- initially bare GaAs(110), after adsorbing 5.9 H per nm², 1.35 nm² cell: r²SCAN+rVV10 nbb,broken per simulation cell 0
- atomic Cl adsorbed on Ru/Si-terminated CsCl-type RuSi(110) precovered with 3.1 Cl per nm², 0.97 nm² cell: r²SCAN+rVV10//rev-vdW-DF2 (remark: the same calculation in rev-vdW-DF2 missed its lab check on clean surfaces) adsorbate binding energy (negative = attractive) -3.31 eV, adsorption energy difference from the bare surface (positive if weaker) -0.24 eV
- amorphous 2:3:1 indium-gallium-zinc oxide, Ga atom (bonded to 4 O; 3.96 Å from the defect) at interstitial H (charge +1; as a hydroxyl; nearest metals Zn at 2.3 Å, Zn at 2.4 Å, Ga at 2.4 Å, Ga at 2.5 Å and In at 3.0 Å): DFT-r2SCAN (remark: not checked against measurements; a learned potential made the glass; without the cell's charged background, about 0.2 eV higher per unit of positive charge; with the core hole its sign may differ) ΔEB(Ga 1s, initial state) with respect to the pristine-film Ga average 0.09 eV, initial-state Ga 1s core-level shift (CLS) from the same atom's binding energy in the pristine structure -0.06 eV
- β-Ga2O3, defect pair of Ga-site Zn and O-site N, charge +3, spin 1/2, on the Ga site with 4 O at a mean 1.84 Å and the O site with 3 Ga at a mean 1.91 Å, about Cs symmetry, nucleus: O with 1 Zn at 1.92 Å and 3 Ga at 1.94 to 2.00 Å, 2.6 Å from the atom with the most spin: DD-PBE0 on HSE06 geometries ¹⁷O hyperfine coupling (Axx + Ayy + Azz)/3 -2.00 MHz, uniaxial hyperfine constant b of the oxygen-17 nucleus (A∥ = a + 2b) -4.10 MHz, ¹⁷O CQ -1.57 MHz, local spin population from Voronoi analysis 0.022 electrons
- hydroxylated α-phase Al2O3(0001) at 15.3 bridging OH per nm², reaction O-H* + O-B(OH)2* → (O)2B(OH)* + H2O (condensation; following O-H* + BCl3 → O-BCl2* + HCl and then O-BCl2* + H2O → O-BCl(OH)* + HCl and then O-BCl(OH)* + H2O → O-B(OH)2* + HCl; the grafted B is bonded to one O of the surface), 1.37 nm² cell: r²SCAN+rVV10 vacuum-aligned highest occupied eigenvalue of the initial slab -5.78 eV, energy of the slab's lowest unoccupied state relative to the vacuum level before reaction -0.68 eV, outward dipole moment of the cell at the transition state relative to the unreacted surface -0.27 e Å
- m-ZrO2, defect pair of the H interstitial and Zr-site Y, charge -1, spin 1/2, about C1 symmetry, nucleus: Zr with 7 O at 2.05 to 2.29 Å, 5.7 Å from the atom with the most spin: r²SCAN on HSE06 geometries (remark: not checked against measurements; this charge is never the stable one) ⁹¹Zr quadrupole coupling constant CQ -25.2 MHz
- near-interface As dangling bond backed by Al, Ga and In (one each) in an Al2O3 on As-terminated In0.5Ga0.5As(001) stack, 1.0 Å into the In0.5Ga0.5As from interface 2, the lower As-terminated (001) face of In0.5Ga0.5As against Al2O3, total charge 0, reaction: As• + H2S → As-SH + H: HISS (remark: one path at one site in one model; the released atom ends up bonded, not free; an end point may not be fully relaxed; more than one step, with one saddle converged; the path dips below its start; HSE06 and r2SCAN have different tops; no saddle lies above both ends; not checked against measurements) ETS − EIS 0.00 eV
- pristine Ir(111), O atom (bonded to 3 Ir of the surface) of the adsorbed product of the step RuO4 → RuO3* + O*, coverage 0.98 per nm²: r²SCAN on r²SCAN+rVV10 geometries (remark: the product may have lower forms) Bader charge on O in the ground state -0.77 e, Bader charge of O with the core hole (hole charge included) -0.61 e, Bader electron gain ΔN of the adsorbate in response to core ionization (overestimates the transferred charge) 0.87
- bare monoclinic HfO2(001), surface Hf atom (bonded to 5 O, and to 2 O of the adsorbate; 0.8 Å below the adsorbate-free surface's top heavy atom) beside reacted Si(OEt)4 (split into C6H15O3Si (on Hf and O) and C2H5O (on Hf)), coverage 0.95 per nm²: r²SCAN on r²SCAN+rVV10 geometries (remark: the surface is metastable, as it has a lower form; other products may be lower) Bader charge on Hf in the ground state 2.62 e, Bader charge of Hf with the core hole (hole charge included) 2.75 e
- amorphous In-Ga-Zn oxide (In:Ga:Zn = 3:1:2), Zn atom (bonded to 4 O; 3.31 Å from the defect) at an O vacancy with one H 4.4 Å away (charge -1; as H on metal; the missing O was bonded to 3 In; the metals nearest to the vacant site are In at 1.5 Å, In at 2.2 Å, Ga at 2.5 Å, In at 2.7 Å and In at 3.5 Å): LAK on r²SCAN geometries (remark: such values missed their lab check; a learned potential made the glass; it may ionize in a larger cell; metals trap two of the electrons, and in HSE06 such forms are almost never as stable as charge +1; includes a lasting rearrangement of the glass) nuclear quadrupole coupling constant C_Q of ⁶⁷Zn -27.9 MHz
- α-AlF3, Au interstitial: G0W0 from r²SCAN + r²SCAN relaxation energies (remark: a lower state may be missing; spin-orbit coupling matters here, and is left out; less sure for a partly filled d or f shell; a charge may not be stable; the host's gap may be too narrow; not converged with the cell's size; not checked against measurements) (0/+) CTL above the VBM 9.08 eV
- MgZn3Se4 in P-43m, no. 215, Zn-site Re, an ordered alloy: r²SCAN with HSE06 band edges (remark: spin-orbit coupling matters here, and is left out; less sure for a partly filled d or f shell; a charge may not be stable; an unsure finite-size correction; the host's gap may be too narrow) (2+/3+) CTL above the VBM 0.21 eV, (2+/3+) CTL below the CBM 2.43 eV
- Ta2C in P-3m1, no. 164, Ta-site Os, rich limits set by the pure elements or spontaneous vacancies, ignoring other compounds: optB86b-vdW on r²SCAN geometries (remark: not checked against measurements) heat of solution of bulk osmium at the Ta-rich limit 1.74 eV, heat of solution of bulk osmium at the C-rich limit 0.75 eV
- SiO2 in P42/mnm, no. 136, (100) facet, rutile-type structure, 16.7 Å slab, relaxed in the 1×1 cell, cut between atomic planes 0.47 Å apart, with O outermost on both sides, for the outermost O atom: DFT-r2SCAN vertical shift from the bulk lattice site (positive towards the vacuum) 0.08 Å, lateral displacement relative to the bulk-terminated position 0.24 Å, net Bader charge -1.56 e, nearest O–Si separation 1.682 Å
- Al in Fm-3m, no. 225, interstitial S (S_{i}) diffusion: DFT-r2SCAN (remark: not checked against measurements; the barrier differs much at the rougher settings that chose the path) migration barrier for 3D diffusion without ZPE correction 0.44 eV, ZPE-corrected migration barrier for 3D diffusion 0.41 eV
- amorphous In-Ga-Zn oxide (In:Ga:Zn = 3:2:1), Ga atom (bonded to 5 O at 1.89 to 2.07 Å), defect-free, quenched sample 3: LAK on r²SCAN geometries (remark: such values missed their lab check; a learned potential made the glass) ⁷¹Ga quadrupole coupling C_Q (eQV_zz/h) 9.2 MHz
- amorphous In-Zn oxide (In:Zn = 1:5), Zn atom (bonded to 4 O; 1.73 Å from the defect) at an O vacancy (charge +2; the missing O was bonded to 1 In and 3 Zn; nearest metals Zn at 1.7 Å, Zn at 1.9 Å, Zn at 2.5 Å, In at 2.7 Å and Zn at 3.3 Å): DFT-r2SCAN (remark: not checked against measurements; a learned potential made the glass; includes a lasting rearrangement of the glass; without the cell's charged background, about 0.2 eV higher per unit of positive charge; with the core hole its sign may differ) ΔEB(Zn 1s, initial state) with respect to the pristine-film Zn average -0.02 eV, initial-state Zn 1s core-level shift (CLS) from the same atom's binding energy in the pristine structure 0.22 eV
- near-interface V_Al, SiO2 on the polar faces of Al0.25Ga0.75N, 0.6 Å into the Al0.25Ga0.75N from interface 1, the metal face, (0001), of Al0.25Ga0.75N against SiO2, at a site bonded to 3 N + 1 O: DFT-HSE06 (remark: one site in one model) total spin magnetisation in charge state -2 1 μB, shortest N-O distance across the vacancy in charge state -2 2.90 Å, Hirshfeld spin on the main spin-bearing atom, N, q = -2 0.76 μB
- Au(111) clean surface, reaction WF6 → WF5* + F* (dissociative adsorption), 1.16 nm² cell: r²SCAN+rVV10 (remark: not checked against measurements; a structure isn't fully relaxed) reaction energy relative to the separated reactants 1.53 eV
- α-quartz GeO2, O-site S, charge +1, spin 1/2, about C1 symmetry, nucleus: Ge with 3 O at 1.72 Å and 1 S at 2.26 Å, 2.26 Å from the atom with the most spin, mean of 2 alike: DFT-HSE06 (remark: a lower, rearranged state exists) e²qQ/h of ⁷³Ge -50.0 MHz, nuclear quadrupole coupling asymmetry η 0.23, local spin population from Voronoi analysis -0.003 electrons, PAW-sphere s spin population of the atom -0.003 electrons, Np↑ − Np↓ in the atom's PAW sphere -0.009 electrons
- the product complex of the gas-phase ligand exchange Zr(N(CH3)2)4 + Si2H6 → ZrH(N(CH3)2)3 + CH3N(CH3)SiH2SiH3, singlet: r²SCAN-D4//ωB97X-D3(BJ) (remark: not checked against measurements) H − H(separated reactants) at 298 K 3.7 kJ/mol
- isolated osmium adatom at a B step on Os(0001): transition-state theory on r²SCAN+rVV10 (remark: this method missed its lab check on barriers) terrace site-to-site jump frequency per path at 25 °C 0.18 s⁻¹, terrace site-to-site jump frequency per path at 100 °C 86 s⁻¹, terrace site-to-site jump frequency per path at 250 °C 97000 s⁻¹, terrace site-to-site jump frequency per path at 400 °C 4.8e+06 s⁻¹
- single adatom of Ag at a step of type A (square microfacet) on Cu(111): transition-state theory on PBEsol with r²SCAN+rVV10's prefactor (remark: the same calculation in r2SCAN+rVV10 missed its lab check on barriers) jump rate per path over the step edge to the lower terrace at 25 °C 1100 s⁻¹, jump rate per path over the step edge to the lower terrace at 100 °C 75000 s⁻¹, jump rate per path over the step edge to the lower terrace at 250 °C 8.9e+06 s⁻¹, jump rate per path over the step edge to the lower terrace at 400 °C 1.3e+08 s⁻¹
- interstitial O near the interfaces of Hf0.5Zr0.5O2 over SiO2 on Si(001), 0.1 Å into the Si from interface 4, the lower (001) face of Si against SiO2, bonded to 2 Si at charge 0, bonded to 2 Si at charge -2: HISS (remark: one site in one model; the defect moves or rebonds away from this site; not converged with the cell's size; its depth differs with its charge; the same calculation in HSE06 missed its lab check) U_eff = E(q+1) + E(q−1) − 2E(q) at q = -1 -0.29 eV
- gas-phase proton-transfer reaction SiH2ClCH3 + H2 → SiH3Cl + CH4: transition-state theory with Eckart tunneling on ωB97M-V//ωB97X-D3(BJ) (remark: this method missed its lab check on rates) decadic logarithm of the fraction of reactive collisions in the infinite-pressure limit at 100 °C -42.2, decadic logarithm of the fraction of reactive collisions in the infinite-pressure limit at 200 °C -34.2, decadic logarithm of the fraction of reactive collisions in the infinite-pressure limit at 300 °C -28.9, decadic logarithm of the fraction of reactive collisions in the infinite-pressure limit at 400 °C -25.2
- acetylacetone (enol) adsorbed on Si(100)-(2×1), with one Br on each dimer atom, coverage 0.85 per nm², intact: ωB97M-V//r²SCAN+rVV10 (remark: not checked against measurements) electronic adsorption energy ΔE_ads, exothermic negative -0.50 eV
- one Sc atom on a free-standing 1H-TaS2 sheet with an O impurity on one S site of the upper surface: rev-vdW-DF2 (remark: not checked against measurements) top-to-bottom penetration barrier (Eb) from the as-landed adsorbed state 4.02 eV, permeation barrier through the sheet from the lower side, relative to the adsorption site where the atom lands 3.54 eV
- β-ZrF4 (-111) facet, reaction Zr* + 4 F* + 2 Ga(NMe2)3(g) → Zr vacancy + ZrF2(NMe2)2(g) + 2 GaF(NMe2)2(g) at a top Zr atom (originally bonded to 6 F), 1.80 nm² cell: rev-vdW-DF2//r²SCAN+rVV10 (remark: r2SCAN+rVV10 missed its lab check on which materials etch) overall reaction energy, normalised to the number of atoms removed 2.86 eV
- bare Ru(0001) surface, band of the skeletal bend at C bonded to Ni, O and Ru (mixed with the skeletal bend at Ni bonded to three C and three Ru; skeletal bend at Ru bonded to C, Ni and 9 Ru; the higher in wavenumber of 2 such; 2 modes per cell) at the reacting site after the step Ni(CO)4 → Ni(CO)3* + CO*, 1.0 nm² cell: DFT-PBEsol (remark: such values missed their lab check in r2SCAN+rVV10; the product may have lower forms) intensity-weighted band centre (harmonic) 412 cm-1
- gaseous In(NH2), name: amidoindium: binary-encounter-Bethe (BEB) theory on G0W0 levels//ωB97X-D3(BJ) (remark: not checked against measurements) rate coefficient for ionization by electron impact (Maxwell–Boltzmann distribution, k_BT_e = 2 eV) 5.6e-16 m³/s, rate coefficient for ionization by electron impact (Maxwell–Boltzmann distribution, k_BT_e = 3 eV) 3.3e-15 m³/s, rate coefficient for ionization by electron impact (Maxwell–Boltzmann distribution, k_BT_e = 5 eV) 1.6e-14 m³/s, rate coefficient for ionization by electron impact (Maxwell–Boltzmann distribution, k_BT_e = 10 eV) 6.5e-14 m³/s
- interstitially incorporated C close to where the Al2O3 film meets the 4H-SiC(0001) substrate, 3.1 Å into the amorphous Al2O3 from interface 1, the Si face, (0001), of 4H-SiC against Al2O3, bonded to 1 Al + 2 O at charge +2, bonded to 4 Al at charge -4, Fermi level at the VBM of 4H-SiC, against graphite: HISS (remark: one site in one model; includes a wider rearrangement of the stack; its depth differs with its charge; not checked against measurements) defect formation energy E_f for q = -2 8.61 eV
- β-Si3N4, Rh interstitial, charge 0, spin 1/2, about C1 symmetry, nucleus: Rh with 4 N at 2.38 to 2.58 Å and 2 Si at 2.52 to 2.72 Å, part of the defect and with the most spin: DFT-HSE06 (remark: transition-metal guests' couplings missed their lab check; the orbital term is left out, and may be large) isotropic hyperfine constant a_iso of rhodium-103 85.2 MHz, anisotropic ¹⁰³Rh hyperfine constant b (A∥ = a + 2b) -21.5 MHz